Computed values

Formula & System & Functional & WF [eV] \\
\hline
HgI$_2$ & In atom occupying a Hg lattice site (In$_\text{Hg}$) in a sheet, 1/8 substitution & DFT (LDA) & 5.01 \\